First-principles data

At the r²SCAN with HSE06 band edges level, the V_{O} defect in Ba7Zr(BO3)6 (space group No. 148) (18f site at (0.04, 0.87, 0.17)) shows an emission width at 300 K (electron capture at charge +2) of 0.82 eV.

According to r²SCAN+rVV10 with HSE06 band edges, O on As's site in InAl2As3 (space group Cc) (site 4a at 0.14 0.09 0.39) has a zero phonon line (electron capture at charge +1) of 1.06 eV, a relaxation energy (electron capture at charge +1) of 0.53 eV, a mean phonon energy (electron capture at charge +1) of 18 meV, a lower bound on the Huang Rhys factor (electron capture at charge +1) of 29.4, a classical barrier to nonradiative capture (electron capture at charge +1) of 0.13 eV and an emission peak if radiative (electron capture at charge +1) of 0.52 eV.

According to DFT (r2SCAN), the (001) surface of InBF4 (space group Pnma) (ending in F over F and In, from the bulk band edges) has an ionization energy of 7.16 eV.

According to r²SCAN with HSE06 band edges, Sn on In's site in In7GaO12 (space group C2/c) (site 4e at 0 0.71 0.25, in the growth that favours it most) (remark: Its formation energy is below zero at every Fermi level, so either the crystal takes up this defect in bulk, or a competing phase that would limit it isn't listed) has a formation energy with Fermi level at valence band top (charge +1) of -2.99 eV and a formation energy with Fermi level at valence band top (charge 0) of -0.36 eV.

According to r²SCAN+rVV10 with HSE06 band edges, the S_{Ge} defect in δ-GeS2 has a unpaired electrons (charge +2) of 0.00, a unpaired electrons (charge +1) of 1, a unpaired electrons (charge 0) of 0.00, a unpaired electrons (charge -1) of 1 and a unpaired electrons (charge -2) of 0.00.

According to DFT (r2SCAN), a (001) slab of MnAl2Se3S (space group No. 1) (half a plane of Al termination above 2 Se, from the bulk band edges) has an ionization energy of 7.35 eV.

At the DFT (r2SCAN) level, the (100) surface of V2CrGe (space group P42/mmc) (ending in half a plane of V over V2Ge and, on the other side, ending in half a plane of V over Cr2Ge) shows a mean surface energy of 2.30 J/m² and a mean tensile surface stress averaged over directions of 1.0 N/m.

According to DFT (r2SCAN), a (010) slab of Au2P3 (space group No. 12) (half a plane of P termination above Au) has an outer atoms move out from slab middle (P) of -0.64 Å.